Simulation summary

Compound & System & Functional & Remark & Result \\
\hline
($\bar{1}$11)-oriented monoclinic HfO$_{2}$ after surface hydroxylation (2.3 × 10¹⁴ terminal and 2.3 × 10¹⁴ bridging OH groups/cm²) & F atom (bonded to W; F-W 1.86 Å) of intact adsorbed WF6, adsorbed at an areal density of 0.76/nm² & HSE06 ΔSCF on r²SCAN+rVV10 geometries & not checked against measurements & F 1s binding energy minus that of F bonded to W in gaseous WF$_{6}$ -3.44 eV \\
α-cristobalite SiO$_{2}$ (101) with silanol number α$_{OH}$ = 4.9 nm⁻² (single silanols) & F atom (bonded to Si of the surface) of reacted GeF4 (split into F3GeHO (with OH from the slab, with no bond to the surface) and F (on Si)), adsorbed at an areal density of 0.61/nm² & HSE06 ΔSCF on r²SCAN+rVV10 geometries & not checked against measurements; other products may be lower & F 1s binding energy minus that of F bonded to Ge in gaseous GeF$_{4}$ -1.34 eV \\